First-principles data

r2SCAN+U run on Ba2CaCu2MoO8 [P4/mmm] finished: volume = 13 Å³/atom
r²SCAN run on CrCo5Ga4 [P4/mmm] finished: reflectance (450 nm) = 48 %, reflectance (550 nm) = 48 %, reflectance (633 nm) = 47 %, reflectance (650 nm) = 48 %
r²SCAN run on LaCu2Zn2 [I4/mmm] finished: mean Bader charge (La) = 1.50 e, mean Bader charge (Cu) = -0.62 e, mean Bader charge (Zn) = -0.13 e
r2SCAN+rVV10 run on Sr5IrSnN2 [P4/mmm] finished: elastic constant (C11) = 101 GPa, elastic constant (C12) = 20.9 GPa, elastic constant (C13) = 20.7 GPa, elastic constant (C33) = 150 GPa, elastic constant (C44) = 17.9 GPa, elastic constant (C66) = 34.9 GPa
r2SCAN+rVV10 run on HgC12N6H8Br2 [P-1] finished: mean electron mass = 3.10 m_e
r²SCAN run on MgNiIr [Imma] finished: net moment = 0.0 μB/atom
r²SCAN run on KSr2NbO5 [Immm] finished: distance to the next valence band = 0.18 eV
r²SCAN run on ScIrPdIn [F-43m] finished: unscreened plasma energy of free electrons = 5.54 eV, lowest plasmon = 13.14 eV, plasmonic quality −ε1/ε2 at 633 nm = 0.12, sunlight absorbed by an opaque piece = 41 %, daylight through a 10 nm film = 39 %, mean interband ε2 from 800 to 2500 nm = 30
r²SCAN run on Mg5Sn2Si2 [Cmce] finished: permittivity at 633 nm (ε1) = -2.4, permittivity at 633 nm (ε2) = 32
HSE06 run on TbH2I [R-3m] (remark: 4f levels left out) finished: calculated least direct gap = 2.66 eV, calculated band gap with spin-orbit coupling = 2.25 eV, calculated least direct gap with spin-orbit coupling = 2.59 eV
r²SCAN run on Ni2PtSn [P4/mmm] finished: permittivity at 633 nm (ε1) = -13, permittivity at 633 nm (ε2) = 30
HSE06 run on CmAtBr2 [C2/m] finished: calculated least direct gap = 4.18 eV, calculated band gap with spin-orbit coupling = 3.08 eV
r²SCAN run on LiZnPS4 [I-4] finished: distance to the next valence band = 0.47 eV
r2SCAN shifted to the HSE06 gap run on NaYZn2F8 [I422] finished: refractive index at long wavelengths = 1.48, electronic permittivity = 2.20, refractive index at 589 nm = 1.49, birefringence at long wavelengths = 0.010, birefringence at 589 nm = 0.010, Abbe number = 92
r²SCAN run on RbTlGeO3 [P-1] finished: electrons per atom (filled shells, Ge 4s) = 0.6, band centre from the valence band top (filled shells, Ge 4s) = -7.04 eV, electrons per atom (filled shells, Ge 4p) = 1.0, band centre from the valence band top (filled shells, Ge 4p) = -4.09 eV, electrons per atom (filled shells, O 2p) = 5.0, band centre from the valence band top (filled shells, O 2p) = -2.55 eV
r²SCAN run on Na3HF2 [Immm] finished: volume = 13 Å³/atom
HSE06 run on Cs2UO4 [I4/mmm] finished: calculated least direct gap = 3.81 eV, calculated band gap with spin-orbit coupling = 3.01 eV, calculated least direct gap with spin-orbit coupling = 3.45 eV
r2SCAN+rVV10 run on CrSAt [Pmmn] finished: hole mass (along a) = 0.27 m_e, hole mass (along c) = 1.1 m_e, hole mass (along b) = 3.1 m_e
r2SCAN+rVV10 run on Pd2InTe3 [P-3m1] finished: resistivity times mean free path along worst axis = 28.1 ×10⁻¹⁶ Ω m²
r²SCAN run on TiNi14Zn [P4/mmm] finished: log moment slope with log volume = 1.18, hydrostatic bulk modulus = 206 GPa
r2SCAN+rVV10 run on C8H16BrCoN4O5 [P2_1/m] finished: mean Bader charge (N) = -0.62 e, mean Bader charge (H) = 0.21 e, mean Bader charge (Co) = 1.28 e, mean Bader charge (C) = 0.30 e, mean Bader charge (O) = -0.82 e, mean Bader charge (Br) = -0.49 e
r2SCAN+rVV10 run on C16H18N2Zn [P-1] finished: electrons per atom (filled shells, C 2p) = 2.8, band centre from the valence band top (filled shells, C 2p) = -5.14 eV
r2SCAN+rVV10 run on NaHoSe2 [R-3m] finished: mean electron mass = 0.49 m_e
r²SCAN run on SrNi2Si2N [I4/mmm] finished: field gradient Vzz (Sr) = 1.48 ×10²¹ V/m², field gradient's asymmetry (Sr) = 0.00, quadrupole coupling size (Sr) = 10.9 MHz, highest NQR line (Sr) = 1.82 MHz, field gradient Vzz (Ni) = -2.90 ×10²¹ V/m², field gradient's asymmetry (Ni) = 0.00
r2SCAN+rVV10 run on Tl2UGeSe4 [P2/m] finished: mean Bader basin volume (Tl) = 30.6 Å³, mean Bader basin volume (U) = 21.1 Å³, mean Bader basin volume (Ge) = 18.7 Å³, mean Bader basin volume (Se) = 31.0 Å³
r²SCAN run on K2RuO4 [Pnma] finished: mean Bader charge (K) = 0.88 e, mean Bader charge (Ru) = 2.05 e, mean Bader charge (O) = -0.95 e
r2SCAN+U shifted to the HSE06 gap run on V3O4F2 [P-1] finished: refractive index at long wavelengths = 2.38, electronic permittivity = 5.66, refractive index at 589 nm = 2.98, birefringence at long wavelengths = 0.315, birefringence at 589 nm = 0.622, onset of direct absorption at 1 per μm = 1.85 eV
r2SCAN+U run on CsPuF4 [Pnma] finished: electrons per atom (filled shells, Cs 5p) = 5.9, band centre from the valence band top (filled shells, Cs 5p) = -8.61 eV, electrons per atom (filled shells, Pu 6d) = 0.9, band centre from the valence band top (filled shells, Pu 6d) = -6.06 eV, electrons per atom (filled shells, Pu 5f) = 5.1, band centre from the valence band top (filled shells, Pu 5f) = -0.91 eV
r²SCAN run on Y8P3NSe4 [R-3m] finished: energy of formation = -2.0 eV/atom
r2SCAN+U+rVV10 run on FeWCl5 [C2/c] finished: energy of formation = -1.1 eV/atom
r2SCAN+U shifted to the HSE06 gap run on Y2Mn2O7 [Fd-3m] finished: refractive index at long wavelengths = 2.42, electronic permittivity = 5.85, refractive index at 589 nm = 2.61, onset of direct absorption at 1 per μm = 2.69 eV, calculated onset above band gap = 0.05 eV, onset of direct absorption at 10 per μm = 3.19 eV
r²SCAN run on Sr2NiGa7 [P-4m2] finished: permittivity at 633 nm (ε1) = -1.7, permittivity at 633 nm (ε2) = 29